According to r²SCAN ΔSCF on r²SCAN+rVV10 geometries, an N atom (in C16H36MgN4; bonded to H and 2 C; donating an H bond to O; one of 2 alike) of reacted bis(N,N'-diisopropylacetamidinato)magnesium (turned into C16H36MgN4 (with H2 from the slab, on O)) on α-cristobalite SiO2(101) with 4.9 single silanols per nm² (coverage 0.61 per nm²) (remark: not checked against measurements; other products may be lower) has a core-level N 1s binding-energy shift (relative to N bonded to 2 C and Mg in gaseous Mg(iPr-amd)2) of 2.31 eV, an initial-state part of the N 1s shift (relative to N bonded to 2 C and Mg in gaseous Mg(iPr-amd)2) of 2.66 eV and a final-state (screening) part of the N 1s shift (relative to N bonded to 2 C and Mg in gaseous Mg(iPr-amd)2) of -0.35 eV. At the PBEsol ΔSCF on r²SCAN geometries level, N replacing O (NO) in ordered Hf₀.₅Zr₀.₅O₂ (space group Pc, #7) (polar orthorhombic phase, Hf and Zr in alternate (001) planes, charge +1, on the O site with 2 Hf at 2.04 to 2.13 Å and 1 Zr at 2.17 Å, atom: N with 1 O at 1.54 Å, 2 Hf at 2.15 to 2.20 Å and 2 Zr at 2.29 to 2.91 Å, part of the defect) (remark: such values missed their lab check) shows a N 1s core-level binding energy shift relative to substitutional N on the O site in charge state -1 of 2.54 eV. According to PBEsol ΔSCF on r²SCAN geometries, the Ga self-interstitial (Gaᵢ) in hexagonal gallium nitride (charge +1, atom: N with 5 Ga at 2.01 to 2.10 Å, 2.1 Å from the defect) (remark: such values missed their lab check) has a ΔE_B(N 1s) relative to the perfect crystal of 0.74 eV. According to HSE06 ΔSCF on r²SCAN geometries, Re replacing Al (ReAl) in wurtzite aluminum nitride (charge 0, atom: N with 3 Al at 1.87 to 1.88 Å and 1 Re at 2.01 Å, 2.0 Å from the defect) (remark: such values missed their lab check) has a ΔE_B(N 1s) relative to the perfect crystal of 0.07 eV. According to r²SCAN ΔSCF on r²SCAN+rVV10 geometries, an N atom (bonded to 2 C and Zr, and to Ir of the surface; one of 3 alike) of intact adsorbed ZrCp(NMe2)3 on clean (111) surface of iridium (0.98 nm⁻² coverage) (remark: not checked against measurements; at best metastable, as a reacted form is lower) has a ΔBE(N 1s) vs. N bonded to 2 C and Zr in CpZr(NMe2)3(g), after adding the work function Φ of the adsorbate-free surface of 1.50 eV, an initial-state part of the N 1s shift (relative to N bonded to 2 C and Zr in gaseous ZrCp(NMe2)3, after adding the adsorbate-free surface's work function) of 3.81 eV and a final-state (screening) part of the N 1s shift (relative to N bonded to 2 C and Zr in gaseous ZrCp(NMe2)3, after adding the adsorbate-free surface's work function) of -2.31 eV. According to r²SCAN ΔSCF, a N–N defect pair (NO–NO) in beta-gallium oxide (space group C2/m, #12) (charge 0, on the O site with 3 Ga at 1.84 to 1.94 Å, atom: N with 1 N at 1.54 Å and 3 Ga at 1.94 to 2.03 Å, part of the defect) (remark: such values missed their lab check) has a N 1s core-level binding energy shift relative to substitutional N on the O site in charge state -1 of 2.87 eV, an initial-state component of the N 1s XPS chemical shift, referenced to nitrogen substituting for oxygen in the -1 charge state of 2.83 eV and a final-state screening term in ΔE_B(N 1s) relative to N_O(q = -1) of 0.04 eV. At the r²SCAN ΔSCF on r²SCAN+rVV10 geometries level, an N atom (bonded to 2 N, and to Ti of the surface) of intact adsorbed benzotriazole on bare, unpassivated (100) TiN (0.86 nm⁻² coverage) (remark: not checked against measurements) shows a core-level N 1s binding-energy shift (relative to N bonded to 2 N in gaseous benzotriazole, after adding the adsorbate-free surface's work function) of -3.78 eV, an initial-state part of the N 1s shift (relative to N bonded to 2 N in gaseous benzotriazole, after adding the adsorbate-free surface's work function) of -0.06 eV and a final-state (screening) part of the N 1s shift (relative to N bonded to 2 N in gaseous benzotriazole, after adding the adsorbate-free surface's work function) of -3.72 eV. At the HSE06 ΔSCF on r²SCAN+rVV10 geometries level, an N atom (bonded to 3 H, and to Si of the surface) of intact adsorbed NH3 on adsorbate-free Si(100) with buckled Si-Si dimers in a p(2×2) arrangement (0.85 nm⁻² coverage) (remark: not checked against measurements) shows a N 1s core-level shift with respect to N bound to 3 H atoms in gaseous NH₃ of 1.37 eV. According to PBEsol ΔSCF on r²SCAN+rVV10 geometries, an N atom (bonded to N, and to Co of the surface) of intact adsorbed N2 on bare CoSi2(111), ending in a Si-Co-Si trilayer (coverage 0.91 per nm²) (remark: not checked against measurements) has a N 1s XPS BE shift (ref. N bonded to N in N₂ gas, adsorbate-free surface WF added) of -4.22 eV. According to r²SCAN ΔSCF on r²SCAN+rVV10 geometries, an N atom (in C4H14N3Ti; bonded to 2 H and Ti; donating an H bond to N) of the adsorbed product of the step N-Ti(NMe2)3* + NH3 → N-Ti(NH2)(NMe2)2* + HNMe2 (earlier: Ti(NMe2)4 binds at N-H and loses NMe2 as HNMe2) on β-Si₃N₄(0001) surface with 6.0 NH₂ and 6.0 NH groups per nm² (0.67 nm⁻² coverage) (remark: not checked against measurements; the product may have lower forms) has a N 1s core-level shift with respect to N bound to 3 H atoms in gaseous NH₃ of -3.90 eV, a N 1s CLS in the initial-state approximation, relative to N bonded to 3 H in an isolated NH₃ molecule of -0.97 eV and a final-state contribution to the N 1s core-level shift relative to N bonded to 3 H in gas-phase NH₃ of -2.93 eV. According to r²SCAN ΔSCF on HSE06 geometries, an N atom (bonded to 4 Si at 1.78 to 1.89 Å; 1.9 Å from the defect's centre; 0.5 Å into the amorphous Si4O5N2 from the interface) at a Si dangling bond (backed by two N and one O) (charge +1; 1.4 Å into the amorphous Si4O5N2 from the interface) in a stack of Si₄O₅N₂-on-silicon system with (001) substrate orientation (remark: atoms' shifts narrowly missed their lab check; one small model of the interface) has a N 1s core-level shift relative to the same atom in the defect-free structure of 1.93 eV. According to r²SCAN ΔSCF on r²SCAN+rVV10 geometries, an N atom (bonded to 2 C and Si, and to Ta of the surface; one of 2 alike) of intact adsorbed SiMe2(NMe2)2 on clean c-TaN(100) with a distorted structure (0.65 nm⁻² coverage) (remark: not checked against measurements; the thin slab distorts; the surface is metastable, as it has a lower form; partly dissociated, with a bond stretched by over 18%; the slab is probably too thin, so it may be 0.4 eV off; the hole is probably overscreened in this small cell) has a N 1s core-level shift relative to N bonded to 2 C and Si in gas-phase SiMe2(NMe2)2 after adding the work function of the adsorbate-free surface of -1.00 eV and a final-state (screening) part of the N 1s shift (relative to N bonded to 2 C and Si in gaseous SiMe2(NMe2)2, after adding the adsorbate-free surface's work function) of -2.33 eV. According to r²SCAN ΔSCF on r²SCAN+rVV10 geometries, an N atom (bonded to 2 C and Al; one of 2 alike) of intact adsorbed Al(NMe2)3 on a-Al₂O₃ (7.2 OH/nm²) (0.90 nm⁻² coverage) (remark: not checked against measurements; one small patch, and a learned potential made the glass; the surface is metastable, as it has a lower form; at best metastable, as a reacted form is lower; a bond of the surface opens) has a N 1s binding energy shift relative to N bonded to 2 C and Al in gas-phase Al(NMe2)3 of -0.74 eV, an initial-state part of the N 1s shift (relative to N bonded to 2 C and Al in gaseous Al(NMe2)3) of -0.11 eV and a final-state (screening) part of the N 1s shift (relative to N bonded to 2 C and Al in gaseous Al(NMe2)3) of -0.63 eV. At the r²SCAN ΔSCF on r²SCAN+rVV10 geometries level, an N atom (bonded to 2 C and Ta; one of 2 alike) of intact adsorbed Ta(NMe2)5 on clean (110) surface of molybdenum (0.89 nm⁻² coverage) (remark: not checked against measurements; partly dissociated, with a bond stretched by over 18%; at best metastable, as a reacted form is lower; the hole is probably overscreened in this small cell; a charge-transfer final state, so the main line may lie higher) shows a core-level N 1s binding-energy shift (relative to N bonded to 2 C and Ta in gaseous Ta(NMe2)5, 1.45, 1.45 and 1.98 Å from its heavy neighbours, after adding the adsorbate-free surface's work function) of -0.72 eV and a final-state (screening) part of the N 1s shift (relative to N bonded to 2 C and Ta in gaseous Ta(NMe2)5, 1.45, 1.45 and 1.98 Å from its heavy neighbours, after adding the adsorbate-free surface's work function) of -1.77 eV. According to PBEsol ΔSCF on r²SCAN+rVV10 geometries, an N atom (in C8H25N4Sn; bonded to 2 C and Sn, and to Ga of the surface) of reacted Sn(NMe2)4 (turned into C8H25N4Sn (with H from the slab, on Ga and O)) on amorphous InGaZnO4 with 6.9 OH per nm² (coverage 0.86 per nm²) (remark: not checked against measurements; one small patch, and a learned potential made the glass; the surface is metastable, as it has a lower form; other products may be lower) has a ΔBE(N 1s) relative to N bound to 2 C and Sn in TDMASn vapor of 0.50 eV. According to PBEsol ΔSCF on r²SCAN geometries, a F–vacancy defect pair (FO–VO) in sinoite (disilicon dinitride oxide) (charge -1, atom: N with 3 Si at 1.72 to 1.93 Å, 2.6 Å from the defect) (remark: such values missed their lab check) has a ΔE_B(N 1s) relative to the perfect crystal of -1.41 eV. According to HSE06 ΔSCF on r²SCAN+rVV10 geometries, an N atom (in C3H8N; bonded to 2 C, and to Hf of the surface) of the adsorbed product of the step Hf(NEtMe)4 → Hf(NEtMe)3* + NEtMe* on clean (1̄11) face of HfO₂ in the monoclinic phase (0.76 nm⁻² coverage) (remark: not checked against measurements; the product may have lower forms) has a N 1s BE shift with respect to N attached to 2 C and one Hf in gas-phase tetrakis(ethylmethylamino)hafnium of -0.88 eV. According to r²SCAN ΔSCF, a N–N defect pair (NO–NO) in hafnon (hafnium silicate) (charge 0, atom: N with 1 N at 1.53 Å, 1 Si at 1.69 Å and 1 Hf at 2.06 Å, part of the defect) (remark: such values missed their lab check) has a N 1s core-level binding energy shift relative to substitutional N on the O site in charge state -1 of 2.53 eV, an initial-state component of the N 1s XPS chemical shift, referenced to nitrogen substituting for oxygen in the -1 charge state of 2.42 eV and a final-state screening term in ΔE_B(N 1s) relative to N_O(q = -1) of 0.11 eV. According to RPBE ΔSCF on r²SCAN+rVV10 geometries, an N atom (in C8H24N4Ta; bonded to 2 C and Ta; N-C 1.44 to 1.46 Å, N-Ta 2.05 Å) of reacted Ta(NMe2)5 (split into C8H24N4Ta (on Ru) and C2H6N (on Ru)) on bare Ru(0001) (coverage 0.99 per nm²) (remark: not checked against measurements; other products may be lower) has a N 1s XPS chemical shift vs. the mean for inequivalent N atoms bonded to 2 C and Ta in gas-phase Ta[N(CH3)2]5 (adsorbate-free surface work function added) of 0.07 eV. According to HSE06 ΔSCF, an N atom (bonded to 4 Ga at 1.94 to 1.95 Å; 5.0 Å from the defect's centre; 4.0 Å into the GaN from the interface at the Ga face (0001) of GaN) at interstitial H (charge -1; 5.2 Å into the GaN from the interface at the Ga face (0001) of GaN) in a stack of SiO₂ on polar GaN surfaces (remark: atoms' shifts narrowly missed their lab check; one small model of the interface) has a N 1s binding energy minus its average over interior sites of the GaN without the defect of -0.36 eV. At the HSE06 ΔSCF level, an N atom (bonded to 4 Ga at 1.94 to 1.96 Å; 5.9 Å into the Al0.25Ga0.75N from the interface at the N face (000-1) of Al0.25Ga0.75N) in a stack of Si₃N₄ on polar Al₀.₂₅Ga₀.₇₅N surfaces (remark: atoms' shifts narrowly missed their lab check; one small model of the interface) shows a ΔBE(N 1s) vs. the Al₀.₂₅Ga₀.₇₅N interior mean of 0.10 eV. According to r²SCAN ΔSCF on r²SCAN+rVV10 geometries, an N atom (bonded to 2 C, and to Cu of the surface) of intact adsorbed imidazole on clean (111) surface of copper (1.14 nm⁻² coverage) (remark: not checked against measurements; the hole is probably overscreened in this small cell) has a core-level N 1s binding-energy shift (relative to N bonded to 2 C in gaseous imidazole, after adding the adsorbate-free surface's work function) of 0.23 eV and a final-state (screening) part of the N 1s shift (relative to N bonded to 2 C in gaseous imidazole, after adding the adsorbate-free surface's work function) of -2.70 eV. According to PBEsol ΔSCF on r²SCAN+rVV10 geometries, an N atom (in C2H6N; bonded to 2 C, and to 2 W of the surface) of the adsorbed product of the step Hf(NMe2)4 → Hf(NMe2)3* + NMe2* on clean (110) surface of tungsten (0.88 nm⁻² coverage) (remark: not checked against measurements; the product may have lower forms) has a BE(N 1s) + Φ(adsorbate-free surface) − BE(N 1s, N bonded to 2 C and Hf in Hf(NMe2)4 gas) of 0.62 eV. At the LAK ΔSCF on r²SCAN geometries level, an N atom (bonded to 6 Ti at 2.08 to 2.16 Å; 3.0 Å from the defect's centre; 2.2 Å into the electrode from the electrode's outer plane) at an N vacancy (4.3 Å into the electrode from the electrode's outer plane) in a stack of TiN(001)/amorphous HfO₂/TiN(001) with an excess of 5.2 O atoms nm⁻² (remark: atoms' shifts narrowly missed their lab check; one small model of the interface; the stack has a lower, rebuilt form; includes a wider rearrangement of the stack) shows a N 1s core-level shift relative to the same atom in the defect-free structure of 0.45 eV. At the HSE06 ΔSCF on r²SCAN+rVV10 geometries level, an N atom (in C11H24HfN3; bonded to H, 2 C and Hf; donating an H bond to O) of reacted HfCp(NMe2)3 (turned into C11H24HfN3 (with H from the slab, on O)) on hydroxylated (1̄11) surface of monoclinic ZrO₂ with 4.5 bridging OH groups per nm² (0.75 nm⁻² coverage) (remark: not checked against measurements; other products may be lower) shows a ΔE_B(N 1s) relative to N bound to one Hf and 2 C in gaseous (C5H5)Hf[N(CH3)2]3 of 1.05 eV. At the r²SCAN ΔSCF on HSE06 geometries level, an N atom (bonded to 1 H at 1.01 Å and 3 Ga at 1.95 Å; bonded to the added H; 3.7 Å into the Al0.25Ga0.75N from the interface at the Ga face (0001) of GaN) at interstitial H (charge +1; 2.7 Å into the Al0.25Ga0.75N from the interface at the Ga face (0001) of GaN) in a stack of coherently strained Al₀.₂₅Ga₀.₇₅N on GaN(0001) (remark: atoms' shifts narrowly missed their lab check; one small model of the interface; the alloy is an ordered stand-in) shows a N 1s core-level shift relative to the same atom in the defect-free structure of 1.27 eV.